| Formula | Symmetry | System | Functional | Remark | Result |
|---|---|---|---|---|---|
| GaAu₂Mg₃Ca₂ (010) | Cm | 4.4 Å film | hybrid DFT (HSE06) | doubtful | density of states within about 0.2 eV of the Fermi level 0.655 states/eV per atom |
| Pb2SeTe | P4/nmm | (101) surface, 8.4 Å film | DFT-PBEsol | - | surface energy 0.4 J/m2 |
| MgZn4O5 | Immm | Ni substituting for Zn (site 2 of 2), 1 in 20 | r²SCAN+rVV10 | - | net spin moment of the cell 2 μB; largest spin moment on one atom 1.665 μB |
| Hf₆CN₂ (11-20) | P-31m | 8.3 Å film | DFT-PBEsol | - | surface energy 2.7 J/m2 |
| Rb2PdH4 | I4/mmm | (100) surface, 6.0 Å film | hybrid DFT (HSE06) | - | calculated smallest direct gap 4.127 eV |
| CaPuO4 | R-3m | (11-20) surface, 5.8 Å film | hybrid DFT (HSE06) | doubtful: it includes the strain energy of another functional's geometry | surface energy 0.6 J/m2 |
| Ni₃PdPtFe₅ (010) | Amm2 | 3.6 Å film | hybrid DFT (HSE06) | - | calculated band gap 0.0 eV |
| In₃Cu₄ScO₈ | P2/m | S_O center (site 2 of 4), 1 in 16 | SG4 | - | calculated widest gap near the Fermi level 0.460 eV; calculated gap between filled and empty levels 0.460 eV |